DFT results

grain boundary diffusion of Mn along the Σ5 (310)[001] symmetric tilt grain boundary in fcc Rh by RPBE (remark: the same calculation in r2SCAN missed its lab check) → activation energy for diffusion along [001] (including any defect formation energy) 1.17 eV, activation energy for diffusion along [1-30] (including any defect formation energy) 1.25 eV, minimum activation energy over directions, referenced to bulk diffusion -2.16 eV, Ea,gb(min) − Ea,bulk + ΔE_seg -2.21 eV
Co diffusion along the (20-21)[1-210] symmetric tilt grain boundary in hcp Ru by RPBE (remark: the same calculation in r2SCAN missed its lab check) → activation energy for diffusion along [1-210] (including any defect formation energy) 3.02 eV, activation energy for diffusion along [10-1-4] (including any defect formation energy) 4.02 eV, minimum activation energy over directions, referenced to bulk diffusion -1.56 eV, Ea,gb(min) − Ea,bulk + ΔE_seg -1.85 eV
interphase-boundary diffusion of H along coincidence-matched Ir(111)/Ta-terminated WC-prototype TaN(0001), 16:13 coincidence cell, rotation angle 13.9°, TaN strained by 2.7% and 2.7% by DFT (PBEsol) (remark: the same calculation in r2SCAN missed its lab check; an idealized interface) → activation energy for diffusion along [-101] (including any defect formation energy) 1.16 eV, activation energy for diffusion along [1-21] (including any defect formation energy) 1.16 eV, minimum activation energy over directions, referenced to bulk diffusion 0.74 eV, Ea,gb(min) − Ea,bulk + ΔE_seg -0.39 eV
grain-boundary diffusion of Ge along the Σ11 (113)[1-10] symmetric tilt boundary of fcc Cu by DFT (r2SCAN) (remark: this method missed its lab check) → activation energy for diffusion along [1-10] (including any defect formation energy) 1.24 eV, activation energy for diffusion along [33-2] (including any defect formation energy) 1.68 eV, minimum activation energy over directions, referenced to bulk diffusion -0.51 eV, Ea,gb(min) − Ea,bulk + ΔE_seg -0.66 eV
H diffusion along the Σ19 (116)[1-10] symmetric tilt grain boundary in bcc Mo by DFT (r2SCAN) (remark: this method missed its lab check) → activation energy for diffusion along [1-10] (including any defect formation energy) 0.18 eV, activation energy for diffusion along [33-1] (including any defect formation energy) 1.18 eV, minimum activation energy over directions, referenced to bulk diffusion 0.00 eV, Ea,gb(min) − Ea,bulk + ΔE_seg -0.97 eV
Si interface diffusion at the Rh(111) ∥ β-Si3N4(0001) CSL interface, 25:3 coincidence cell, rotation angle 30°, Si3N4 strained by 2% and 2% by RPBE (remark: the same calculation in r2SCAN missed its lab check; an idealized interface) → activation energy for diffusion along [-101] (including any defect formation energy) 2.37 eV, activation energy for diffusion along [1-21] (including any defect formation energy) 2.37 eV, minimum activation energy over directions, referenced to bulk diffusion -0.25 eV, Ea,gb(min) − Ea,bulk + ΔE_seg -1.08 eV
Pt diffusion along the coincidence-site-lattice interface between Ru(0001) and Ti-terminated TiN(111), 16:13 coincidence cell, rotation angle 13.9°, TiN strained by 0.3% and 0.3% by DFT (PBEsol) (remark: the same calculation in r2SCAN missed its lab check; an idealized interface) → activation energy for diffusion along [2-1-10] (including any defect formation energy) 4.24 eV, activation energy for diffusion along [01-10] (including any defect formation energy) 4.24 eV, minimum activation energy over directions, referenced to bulk diffusion -1.10 eV, Ea,gb(min) − Ea,bulk + ΔE_seg -1.76 eV
S diffusion along the Σ3 (112)[1-10] symmetric tilt grain boundary in fcc Ir by DFT (r2SCAN) (remark: this method missed its lab check) → activation energy for diffusion along [1-10] (including any defect formation energy) 1.22 eV, activation energy for diffusion along [11-1] (including any defect formation energy) 2.36 eV, minimum activation energy over directions, referenced to bulk diffusion -1.49 eV, Ea,gb(min) − Ea,bulk + ΔE_seg -2.66 eV
in-plane In diffusion at the Ir(111)/TiN(111) coincidence interface (Ti-terminated TiN), 16:13 coincidence cell, rotation angle 13.9°, TiN strained by 0.8% and 0.8% by RPBE (remark: the same calculation in r2SCAN missed its lab check; an idealized interface; metastable, as the host can rebuild around the defect) → activation energy for diffusion along [-101] (including any defect formation energy) 3.29 eV, activation energy for diffusion along [1-21] (including any defect formation energy) 3.29 eV, minimum activation energy over directions, referenced to bulk diffusion -0.38 eV, Ea,gb(min) − Ea,bulk + ΔE_seg -0.77 eV
Zn diffusion along the coincidence interface of Ru(0001) with Si-terminated 3C-SiC(111), 4:3 coincidence cell, rotation angle 30°, SiC strained by 1.4% and 1.4% by DFT (PBEsol) (remark: the same calculation in r2SCAN missed its lab check; an idealized interface) → activation energy for diffusion along [2-1-10] (including any defect formation energy) 3.64 eV, activation energy for diffusion along [01-10] (including any defect formation energy) 3.64 eV, minimum activation energy over directions, referenced to bulk diffusion -1.35 eV, Ea,gb(min) − Ea,bulk + ΔE_seg -2.03 eV
B diffusion along the Σ7 (321)[-111] symmetric tilt grain boundary in bcc W by DFT (PBEsol) (remark: the same calculation in r2SCAN missed its lab check) → activation energy for diffusion along [-111] (including any defect formation energy) 0.88 eV, activation energy for diffusion along [1-45] (including any defect formation energy) 4.37 eV, minimum activation energy over directions, referenced to bulk diffusion -0.72 eV, Ea,gb(min) − Ea,bulk + ΔE_seg -4.21 eV
Cu self-diffusion along the coincidence interface of Cu(111) with N-terminated TiN(111), 4:3 coincidence cell, rotation angle 30°, TiN strained by -2.4% and -2.4% by DFT (r2SCAN) (remark: this method missed its lab check; an idealized interface) → activation energy for diffusion along [-101] (including any defect formation energy) 0.77 eV, activation energy for diffusion along [1-21] (including any defect formation energy) 0.77 eV
interphase-boundary diffusion of Mg along coincidence-matched Cu(111)/Ta-terminated WC-prototype TaN(0001), 4:3 coincidence cell, rotation angle 30°, TaN strained by -0.6% and -0.6% by RPBE (remark: the same calculation in r2SCAN missed its lab check; an idealized interface) → activation energy for diffusion along [-101] (including any defect formation energy) 1.08 eV, activation energy for diffusion along [1-21] (including any defect formation energy) 1.08 eV, minimum activation energy over directions, referenced to bulk diffusion -0.47 eV, Ea,gb(min) − Ea,bulk + ΔE_seg -0.56 eV
O diffusion along the coherent interface of Ir(111) with Ru(0001), matched at 1:1 surface cells, rotated by 0°, Ru strained by 0.5% and 0.5% by DFT (PBEsol) (remark: the same calculation in r2SCAN missed its lab check; an idealized interface) → activation energy for diffusion along [-101] (including any defect formation energy) 1.57 eV, activation energy for diffusion along [1-21] (including any defect formation energy) 1.57 eV, minimum activation energy over directions, referenced to bulk diffusion -1.08 eV, Ea,gb(min) − Ea,bulk + ΔE_seg -1.87 eV
N diffusion along the coincidence interface of Rh(111) with N-terminated WC-type TaN(0001), matched at 16:13 surface cells, rotated by 13.9°, TaN strained by 1.5% and 1.5% by RPBE (remark: the same calculation in r2SCAN missed its lab check; an idealized interface) → activation energy for diffusion along [-101] (including any defect formation energy) 1.16 eV, activation energy for diffusion along [1-21] (including any defect formation energy) 1.16 eV, minimum activation energy over directions, referenced to bulk diffusion 0.03 eV, Ea,gb(min) − Ea,bulk + ΔE_seg -0.36 eV
Mg diffusion along the coincidence interface of Rh(111) with Ti-terminated TiN(111), matched at 16:13 surface cells, rotated by 13.9°, TiN strained by -0.4% and -0.4% by DFT (PBEsol) (remark: the same calculation in r2SCAN missed its lab check; an idealized interface; metastable, as the host can rebuild around the defect) → activation energy for diffusion along [-101] (including any defect formation energy) 3.54 eV, activation energy for diffusion along [1-21] (including any defect formation energy) 3.54 eV, minimum activation energy over directions, referenced to bulk diffusion -0.39 eV, Ea,gb(min) − Ea,bulk + ΔE_seg -0.54 eV
O diffusion along the coincident-site Rh(111)/Al2O3(0001) heterointerface (Al-terminated α-Al2O3), 3:1 coincidence cell, rotation angle 30°, Al2O3 strained by -2.2% and -2.2% by RPBE (remark: the same calculation in r2SCAN missed its lab check; an idealized interface; some host atoms leave their sites in the lowest form; the cell's two interfaces act on each other across the thin layer) → activation energy for diffusion along [-101] (including any defect formation energy) 0.97 eV, activation energy for diffusion along [1-21] (including any defect formation energy) 0.97 eV